Calculated properties

Within ωB97M-V/SMD//B3LYP-D4 with no outer waters, [Ce(C2H4O7P2)(H2O)4]⁻ dissolved in water (roughly pentagonal bipyramidal, doublet, ligand bound by 3 phosphoryl O, protonated at alcohol O; ligand, in any protonation state: 1-hydroxyethane-1,1-diphosphonate) is found to have an IAO charge on Ce of 1.49 e, an intrinsic atomic orbital charge on the 1-hydroxyethane-1,1-diphosphonate ligand of -2.97 e, an IAO group charge averaged over the water ligands of 0.12 e, an IAO charge on the most positive H of 0.429 e and an atomic spin population of cerium of 1.01.